According to optPBE-vdW, Cd incorporated on the Bi sublattice (site 2 of 2) in Ge₂Bi₂Te₅ (R3m) (on 1 of 8 sublattice sites) has a substitution energy E_sub of -0.1 eV. At the optPBE-vdW level, Ta incorporated on the Np sublattice in NpSi₂ (C2/c) (on 1 of 8 sublattice sites) (remark: doubtful: it includes the strain energy of another functional's geometry) shows a substitution energy E_sub of 1.9 eV.